{"formula": "amorphous Ga-Zn oxide (Ga:Zn = 1:2)", "case": "Ga atom (neighbours O at 1.92, 1.93, 1.96 and 1.99 Å; H at 1.62 Å; nearest metal Zn at 2.97 Å; 1.62 Å from the defect) at an O vacancy holding two H (charge 0; as two H on metals; the missing O was bonded to 1 Ga and 3 Zn; nearest metals Zn at 1.6 Å, Ga at 1.9 Å, Zn at 1.9 Å, Zn at 3.0 Å and Zn at 3.2 Å)", "xc": "r2SCAN meta-GGA", "remark": "not checked against measurements; a learned potential made the glass; with the core hole its sign may differ", "initial-state Ga 1s binding energy relative to the average for gallium in the defect-free film [eV]": -0.05, "Ga 1s binding energy shift in the initial-state approximation, relative to the same atom without the defect [eV]": -0.20}